Simulation summary

crystal  symmetry  system  functional  remark  result
ordered Nb0.5Ta0.5  Cmmm  fixed NbW cell  PBE  -  DOS(E_F) 1.287 states/eV per atom; mean magnitude of the group velocity on the Fermi surface 5.765 10⁵ m/s; Voigt–Reuss–Hill shear modulus 62.70 GPa; polycrystalline Young's modulus (Hill) 172.8 GPa; Poisson's ratio from the Hill-averaged bulk and shear moduli 0.379; polycrystalline longitudinal elastic wave velocity v_l 4.889 km s⁻¹
ZnGeN2  P-6m2  -  PBE+D3(BJ)  doubtful  DOS(E_F) 0.418 states/eV per atom
MnFePt2  P4/mmm  -  r2SCAN  not the ground state  DOS(E_F) 0.436 states/eV per atom; spin polarization ratio near the Fermi energy -42.17 %; largest local spin magnetic moment μ_spin 4.001 Bohr magnetons
Ta2NbN3  P-62m  at 2 GPa  PBE  -  DOS(E_F) 0.122 states/eV per atom
ScNbC2  R-3m  -  AM05  -  DOS(E_F) 0.164 states/eV per atom; mean magnitude of the group velocity on the Fermi surface 5.440 10⁵ m/s
PbSi9  C2  -  PBE+D3  -  DOS(E_F) 0.331 states/eV per atom
Ti3Co3SiGe2  P-62m  -  PBE  -  DOS(E_F) 0.889 states/eV per atom; spin polarization ratio near the Fermi energy 5.49 %; largest local spin magnetic moment μ_spin 0.219 Bohr magnetons
MgHfAgTl  F-43m  -  PBE  -  DOS(E_F) 0.350 states/eV per atom; mean magnitude of the group velocity on the Fermi surface 5.253 10⁵ m/s; Voigt–Reuss–Hill shear modulus 31.09 GPa; polycrystalline Young's modulus (Hill) 82.45 GPa; C11 107.3 GPa; C12 64.83 GPa
Ag2CuSn  P21/m  under biaxial strain of +4.5% in the (100) plane, other dimensions fixed  LAK  -  DOS(E_F) 0.265 states/eV per atom
TiMoAl6  P4/mmm  -  PBEsol  -  DOS(E_F) 0.345 states/eV per atom
Ti2Fe4SnC  P4/mmm  biaxially strained by -3.6% in the (100) plane  r2SCAN  -  DOS(E_F) 0.058 states/eV per atom; strain energy E_s 42.00 meV/atom; average in-plane stress (tensile positive) -17.41 GPa
infinite-layer CaCoO2  P4/mmm  uniaxial strain ∥ [100]: -1.6%  PBE  -  DOS(E_F) 0.767 states/eV per atom; mean magnitude of the group velocity on the Fermi surface 2.764 10⁵ m/s; spin polarization ratio near the Fermi energy -74.89 %; largest local spin magnetic moment μ_spin 1.761 Bohr magnetons; strain energy E_s 1.982 meV/atom; uniaxial tensile stress (negative in compression) -3.102 GPa